Calculated properties

Formula  Space group  Method  Result  experiment
rhombohedral ClGaS  R3m, no. 160  RS-DDH  computed smallest direct gap 4.514 eV  -
hexagonal B3Ru2  P63/mmc, no. 194  HISS  density of states within about 0.2 eV of the Fermi level 0.137 states/eV per atom  -
hexagonal GeMn3  P63/mmc, no. 194  r2SCAN meta-GGA  density of states within about 0.2 eV of the Fermi level 0.728 states/eV per atom; spin polarisation near the Fermi level -28.37 %; largest spin moment on one atom 3.522 μB  ordered moment = 2.4 μB (D0_19, for Mn, 77 K, composition Mn3.4Ge)
MnCu2  Pnma  BEEF-vdW  net moment 0.00 μB/atom  -